DFT-PBE gives ordered CsCl₀.₂₅Br₀.₇₅ [Cmmm, orthorhombic] (-0.5% equibiaxial strain in (001)) an electron effective mass m* of 0.33 mₑ.
GLLB-SC predicts that ordered Sn₀.₁Si₀.₄Ge₀.₅ [I-4, tetragonal] (remark: doubtful) has an electron effective mass m* of 0.27 mₑ.
DFT-PBE predicts that 14H-carborundum [P3m1, trigonal] (-0.75% equibiaxial strain in (10-10)) has an electron effective mass m* of 0.46 mₑ. In experiments on unstrained SiC (6H, P63mc), the electron mass is 0.61 m_e.
r2SCAN+D3(BJ) gives ordered Cd₀.₅Zn₀.₅ClBr [Cm, monoclinic] (+1% equibiaxial strain in (100)) an electron effective mass m* of 0.33 mₑ.
DFT (r2SCAN) gives ordered Cd₀.₂₅Zn₀.₇₅S₀.₅Te₀.₅ [Cmm2, orthorhombic] (uniaxially strained by +1.5% along [001]) an electron effective mass m* of 0.14 mₑ.
DFT-PBEsol predicts that Br2 Ca4 N1 Sb1 [I-4m2, tetragonal] (pressurized to 4 GPa) has an electron effective mass m* of 0.36 mₑ.
DFT-PBEsol gives Ba1 K1 Nb1 O6 Zr1 [F-43m, cubic] (at the lattice parameters of KBaTiNbO₆) an electron effective mass m* of 0.45 mₑ.
DFT (LDA) gives wurtzite gallium(III) arsenide (uniaxially strained by -0.75% along [11-20]) an electron effective mass m* of 0.03 mₑ. In the lab, unstrained GaAs (zincblende, F-43m) shows an electron mass of 0.068 m_e (300 K).
DFT-PBEsol predicts that Sc2In3AlN6 [Amm2] (-1.5% uniaxial strain along [010]) has an electron effective mass m* of 0.19 mₑ.
vdW-DF-C09 gives ordered W₀.₅Mo₀.₅S₀.₅Se₁.₅ [P3m1, trigonal] (-1.5% equibiaxial strain in (0001)) an electron effective mass m* of 0.53 mₑ.
revPBE+D3(BJ) predicts that a sheet of GaN has an electron effective mass m* of 0.23 mₑ.
DFT-PBE gives In2Ga3Al3N8 [Cm] (+1.5% uniaxial strain along [001]) (remark: doubtful: the differences between the cells may be largely numerical noise or rounding) an electron effective mass m* of 0.17 mₑ.